Simulation summary

Within r2SCAN+rVV10, Cs₁₈CrAs₁₄O₄I₁₀ (P1, triclinic) is found to have a formation energy of -1.27 eV per atom.
niobium cobalt boride (NbCoB) (P6̄2m, hexagonal) (compare: mixture) was studied in RPBE, where its volume in RPBE equals 11.25 Å³ per atom, its formation energy in RPBE equals -0.547 eV per atom and its largest moment on an atom in RPBE equals 0.89 μB.
Within DFT-r2SCAN, CsCe(BN2)(CN2) (P-1) is found to have a shear modulus of 13 GPa and a Young's modulus of 37 GPa.
Within r2SCAN+rVV10, the (010) surface of Li2HfTeO6 (Pnn2) is found to have a surface energy of 1.35 J/m².
Within r2SCAN+U+rVV10, O1-NiO2 (P-3m1) is found to have a formation energy of -0.67 eV per atom.
bismuth aluminum oxide (BiAl₂O₅) (P4/mmm, tetragonal) was studied in r2SCAN+rVV10, where its formation energy equals -2.27 eV per atom.
Within r2SCAN+rVV10, Ag2NbO3 (P21/c) is found to have a formation energy of -1.76 eV per atom.
Within r2SCAN+DMFT at 600 K, potassium ruthenium oxide (KRu₄O₈) (I4/m, tetragonal) (double counting: following, bands: r2scan, kelvin: 600) is found to have a magnetic ions' share of the states at the poorer edge of the gap by DMFT, taken as 0 if there is no gap or a wide band sets it of 0.00 %.